Simulation summary

| formula | symmetry | case | functional | result |
|---|---|---|---|---|
| silver indium pyrophosphate (AgInP2O7) | P21/c, no. 14 | element: Ag | a learned potential, harmonic, on a structure that the potential relaxed and DFT didn't | frequency of the softest zone-centre optic mode with a machine-learning interatomic potential (negative when imaginary) 38 cm-1; ML-potential frequency of the top Gamma-point phonon excluding the LO shift 1269 cm-1; MLIP-predicted frequency of the softest cell-doubling mode (negative for an unstable mode) 35 cm-1; imaginary soft-mode frequency from an ML potential (most negative value, 0 if none) 0 cm-1; highest phonon frequency from a machine-learned interatomic potential 1291 cm-1; mean phonon frequency ⟨ω⟩ (MLIP) 478 cm-1 |
| Nb2Ta2Pb3O13 | Cm, no. 8 | - | a learned potential, harmonic, on a structure that the potential relaxed and DFT didn't | frequency of the softest zone-centre optic mode with a machine-learning interatomic potential (negative when imaginary) -95 cm-1; ML-potential frequency of the top Gamma-point phonon excluding the LO shift 900 cm-1; MLIP-predicted frequency of the softest cell-doubling mode (negative for an unstable mode) -92 cm-1; imaginary soft-mode frequency from an ML potential (most negative value, 0 if none) -95 cm-1; highest phonon frequency from a machine-learned interatomic potential 916 cm-1 |
| Cu10K2S7 | C2, no. 5 | - | PET-MAD, harmonic, on a structure that the potential relaxed and DFT didn't | frequency of the softest zone-centre optic mode with a machine-learning interatomic potential (negative when imaginary) 22 cm-1; ML-potential frequency of the top Gamma-point phonon excluding the LO shift 337 cm-1; MLIP-predicted frequency of the softest cell-doubling mode (negative for an unstable mode) -9 cm-1; highest phonon frequency from a machine-learned interatomic potential 348 cm-1 |
| SrCaHg2O4 | R-3m | - | a learned potential, harmonic, on a structure that the potential relaxed and DFT didn't | frequency of the softest zone-centre optic mode with a machine-learning interatomic potential (negative when imaginary) 15 cm-1; ML-potential frequency of the top Gamma-point phonon excluding the LO shift 743 cm-1; MLIP-predicted frequency of the softest cell-doubling mode (negative for an unstable mode) 7 cm-1; imaginary soft-mode frequency from an ML potential (most negative value, 0 if none) 0 cm-1; highest phonon frequency from a machine-learned interatomic potential 758 cm-1; mean phonon frequency ⟨ω⟩ (MLIP) 269 cm-1 |
| Be3CaO4 | P-62c, no. 190 | - | a learned potential, harmonic, on a structure that the potential relaxed and DFT didn't | frequency of the softest zone-centre optic mode with a machine-learning interatomic potential (negative when imaginary) -143 cm-1; ML-potential frequency of the top Gamma-point phonon excluding the LO shift 1076 cm-1; MLIP-predicted frequency of the softest cell-doubling mode (negative for an unstable mode) -133 cm-1; imaginary soft-mode frequency from an ML potential (most negative value, 0 if none) -143 cm-1; highest phonon frequency from a machine-learned interatomic potential 1177 cm-1 |
| LaRbO2 | R-3m, no. 166 | - | PET-MAD, harmonic, on a structure that the potential relaxed and DFT didn't | frequency of the softest zone-centre optic mode with a machine-learning interatomic potential (negative when imaginary) 55 cm-1; ML-potential frequency of the top Gamma-point phonon excluding the LO shift 399 cm-1; MLIP-predicted frequency of the softest cell-doubling mode (negative for an unstable mode) 34 cm-1; imaginary soft-mode frequency from an ML potential (most negative value, 0 if none) 0 cm-1; highest phonon frequency from a machine-learned interatomic potential 482 cm-1; mean phonon frequency ⟨ω⟩ (MLIP) 194 cm-1 |
| Cs2Ba2Mg3(CO3)6 | R-3 | - | a learned potential, harmonic, on a structure that the potential relaxed and DFT didn't | frequency of the softest zone-centre optic mode with a machine-learning interatomic potential (negative when imaginary) 29 cm-1; ML-potential frequency of the top Gamma-point phonon excluding the LO shift 1486 cm-1; MLIP-predicted frequency of the softest cell-doubling mode (negative for an unstable mode) 17 cm-1; imaginary soft-mode frequency from an ML potential (most negative value, 0 if none) 0 cm-1; highest phonon frequency from a machine-learned interatomic potential 1586 cm-1; mean phonon frequency ⟨ω⟩ (MLIP) 532 cm-1 |
| Ni6Ge2Si | P-62m, no. 189 | - | a learned potential, harmonic, on a structure that the potential relaxed and DFT didn't | frequency of the softest zone-centre optic mode with a machine-learning interatomic potential (negative when imaginary) 134 cm-1; ML-potential frequency of the top Gamma-point phonon excluding the LO shift 442 cm-1; MLIP-predicted frequency of the softest cell-doubling mode (negative for an unstable mode) 48 cm-1; imaginary soft-mode frequency from an ML potential (most negative value, 0 if none) 0 cm-1; highest phonon frequency from a machine-learned interatomic potential 483 cm-1; mean phonon frequency ⟨ω⟩ (MLIP) 210 cm-1 |
| Cu9K2S6 | Cm, no. 8 | element: Cu | PET-MAD, harmonic (on a structure that the potential relaxed and DFT didn't) | frequency of the softest zone-centre optic mode with a machine-learning interatomic potential (negative when imaginary) 23 cm-1; ML-potential frequency of the top Gamma-point phonon excluding the LO shift 321 cm-1; MLIP-predicted frequency of the softest cell-doubling mode (negative for an unstable mode) -20 cm-1; imaginary soft-mode frequency from an ML potential (most negative value, 0 if none) -20 cm-1; highest phonon frequency from a machine-learned interatomic potential 328 cm-1 |